Calculated properties

Li2MgCl4 (110) surface [P4122, tetragonal] | r2SCAN+rVV10 | ionization energy: 7.65 eV
Cu2GaBTe4 (102) surface [I-42m, tetragonal] | r2SCAN+rVV10 | ionization energy: 4.76 eV
SrMgCdP2 (11-1) surface [P21/m, monoclinic] | PBEsol | ionization energy: 3.89 eV
zinc rhodium oxide (111) surface [Fd-3m, cubic] | r2SCAN | ionization energy: 4.20 eV
LiAl2SbTe2 (001) surface [I-4m2, tetragonal] | r2SCAN+rVV10 | ionization energy: 4.01 eV
Be3B2O3N2 (11-20) surface [R3m, rhombohedral] | r2SCAN | ionization energy: 5.24 eV
ErCuZn2O4 (10-10) surface [P-3m1, trigonal] | r2SCAN (remark: 4f levels left out) | ionization energy: 4.58 eV
tetragonal silicon disulfide (110) surface [I-42d, tetragonal] | r2SCAN+rVV10 | ionization energy: 7.00 eV
PbTi2O5 (001) surface [Pmmn, orthorhombic] | r2SCAN | ionization energy: 4.90 eV
BaSc2Se4 [Pnma], (100) surface | r2SCAN | ionization energy: 3.63 eV
Ag2Ga2Te3S (101) surface [C2, monoclinic] | r2SCAN+rVV10 | ionization energy: 5.34 eV
Rb2Hf2O5 (001) surface [C2/m, monoclinic] | r2SCAN | ionization energy: 4.66 eV
lithium nitridotungstate (101) surface [P42/nmc, tetragonal] | r2SCAN | ionization energy: 4.43 eV
KCoO2 (10-14) surface [R-3m, rhombohedral], no spin | r2SCAN+U+rVV10 | ionization energy: 3.26 eV
MgSi4C4O [R3m], (11-20) surface | r2SCAN+rVV10 | ionization energy: 4.83 eV
potassium tantalate (100) surface [Pm-3m, cubic] | r2SCAN+rVV10 | ionization energy: 4.73 eV
TlInF4 (100) surface [P21/m, monoclinic] | r2SCAN+rVV10 | ionization energy: 6.45 eV
Sr4Nb4O13(O2) [P21, monoclinic], (001) face | r2SCAN | ionization energy: 5.49 eV
Hg2Zn2Se3S [C2], (10-2) surface | r2SCAN | ionization energy: 5.84 eV
Na3PO3S [R3c], (11-20) surface | r2SCAN | ionization energy: 4.58 eV
RbNaSnGeO5 (001) surface [P21/c, monoclinic] | r2SCAN | ionization energy: 4.47 eV
wurtzite-stannite copper zinc germanium sulfide (010) surface | r2SCAN | ionization energy: 5.06 eV
NiAs-type BaO [P63/mmc], (11-24) surface | r2SCAN | ionization energy: 3.13 eV; vs expt.: BaO (Fm-3m): ionisation energy 5 eV (photoemission threshold)
Ba5Ru2O9I2 (0001) surface [R-3m, rhombohedral] | r2SCAN+rVV10 | ionization energy: 5.47 eV